Computed values

We ran r2SCAN+rVV10 on C/Ru(0001) (single adatom) (remark: this method missed its lab check on barriers; the program warned about an electronic state) and found that its activation energy for adatom hopping along the easiest direction is 0.796 eV.